Simulation summary

## rhombohedral cobalt disilicide [R-3m, no. 166], ε_biaxial = -1%, strain plane (111)
SCAN results
mean density of states in a window of roughly ±0.4 eV centred on EF: 0.339 states/eV per atom

## trigonal SnGe2 [P3m1, no. 156], (11-20) facet, hydrogen-terminated film, 8.5 Å thick
PBEsol results
slab thickness between the outermost non-H nuclei: 6.452 Å
shortest distance between non-H atoms: 2.439 Å

## tetragonal HfZrS4 [I-4m2, no. 119], (100) facet, 5.1 Å thick film
HSE06@PBE results
calculated Eg (direct): 2.682 eV

## M'-yttrium orthotantalate, neutral oxygen vacancy (4-fold site), 24-atom supercell, referenced to the pure elements
PBEsol results
energy of formation: 6.06 eV